Simulation summary

Compound & Symmetry & Case & Theory & Remark & Result \\
\hline
monoclinic TeOI₂ & P2₁/c, No. 14 & pressure: 1 GPa & CAM-B3LYP & - & computed band gap 3.86 eV \\
rhombohedral TiAl₂MnO₆ & R3, No. 146 & - & DFT-HSE06 & not the ground state & density 4.428 g/cm³; mean distance to the nearest neighbour 1.898 Å; lattice constant a 4.969 Å; lattice constant c 13.30 Å; mean distance from the Ti site to its 6 nearest neighbours 1.966 Å \\
trigonal Mn₂PbF₆ & P3̄1m, No. 162 & - & SevenNet-l3i5 (machine-learned potential) & - & lowest optical phonon at the zone centre (negative if imaginary) 75.16 cm⁻¹ \\
RbPdF6 & R-3m & - & optPBE-vdW & - & density of states within about 0.2 eV of the Fermi level 1.340 states/eV per atom \\
tetragonal Pt₈Rh & I4/mmm, No. 139 & [001] axis strained uniaxially by -0.75% & GFN1-xTB (tight binding) & - & energy relative to the unstrained cell 0.051 meV/atom; uniaxial stress, positive in tension -0.196 GPa \\
cubic AgPd₂Mg & Fm3̄m, No. 225 & - & DFT-PBEsol & - & formation energy -0.42 eV/atom \\
orthorhombic AlCo₃Mo₂ & Cmmm, No. 65 & - & RPA@r2SCAN & - & formation energy -0.01 eV/atom \\
γ′-tetracobalt nitride & - & - & revTPSS & - & volume 10.0 Å³/atom \\